Computed values

Compound	Symmetry	Theory	Result
pentacopper silicide	P-62m, #189	r²SCAN	net magnetic moment μ 0.00 Bohr magnetons per atom
KTiOF3	Ama2, #40	r²SCANh	ε(0) 7.1